DFT results

We ran PET-MAD-S 1.6 (machine-learned potential) on ZnNb4Ti4 in I4/mmm (remark: without LO-TO splitting) and found that its highest-frequency Γ mode without LO–TO splitting is 232 cm-1.
We ran PBEsol on Ga2Ir4SrGe4 in I-42m (remark: without LO-TO splitting) and found that its highest-frequency Γ mode without LO–TO splitting is 305 cm-1.
We ran SOGGA on Pb2SrTe3 in P-3m1 (remark: without LO-TO splitting) and found that its highest-frequency Γ mode without LO–TO splitting is 138 cm-1.
When Rb2CaBr4 in C2/m is calculated with PET-MAD-S 1.6 (machine-learned potential) (remark: without LO-TO splitting), the highest-frequency Γ mode without LO–TO splitting is 203 cm-1.